Simulation summary

SrCaSnPbTe4 in P2/m, +1% uniaxial strain along [010] by PET-MAD-S 1.6 (machine-learned potential) -> mean atomic volume 34.6 Å3/atom
trigonal TiNb5C3N3 in P3m1 by PET-OMat-S (machine-learned potential) -> mean atomic volume 11.3 Å3/atom
cubic NaAg3HfS4 (sodium silver hafnium sulfide) in P-43m by MACE-MPA-0 (machine-learned potential) -> mean atomic volume 26.1 Å3/atom
tetragonal intermetallic HfAu2 in I4/mmm by PBEsol -> electronic density of states near the Fermi level (within about 0.2 eV) 0.485 states/eV per atom, mean Fermi velocity ⟨vF⟩ 3.008 10⁵ m/s
cubic BiTlF6 (bismuth thallium fluoride) in Fm-3m, +1.2% [001] uniaxial strain by PBEsol (remark: doubtful) -> hole effective mass (harmonic mean over directions) 0.726 mₑ
cubic intermetallic MgIn3 in Pm-3m by r2SCAN -> computed Eg 0.00 eV
Ag5Cu3 in I4mm, -3% uniaxial strain along [100], other dimensions held by MS0 -> electronic density of states near the Fermi level (within about 0.2 eV) 0.248 states/eV per atom
trigonal Al3Sr3Si2SbO14 in P321, -0.75% (0001) biaxial strain by RS-DDH -> computed Eg 7.49 eV